Simulation summary

Crystal; Space group; Case; Method; Result
VCu7Ru; Imm2; -; DFT (r2SCAN); "electronic density of states near the Fermi level (within about 0.4 eV) 0.492 states/eV per atom; ΔH_mix relative to VRu8 (I4/mmm) and VCu8 (I4/mmm) 13.12 meV per atom"
ordered In0.5Ga0.5Se0.875Te0.125; No. 6; -; r²SCAN+D3(BJ); "cell parameter a 6.799 angstrom; b 3.926 angstrom; lattice parameter c 16.69 angstrom"
La2Au3Ag; No. 69; point defect Hg_{Au} (site 1 of 2), site fraction 1/18; hybrid DFT (HSE06); electronic density of states near the Fermi level (within about 0.4 eV) 0.604 states/eV per atom
Mg3IrZn8; No. 156; point defect Ag_{Mg} (next to 4 Mg and 12 Zn), site fraction 1/9; DFT (r2SCAN); electronic density of states near the Fermi level (within about 0.4 eV) 0.232 states/eV per atom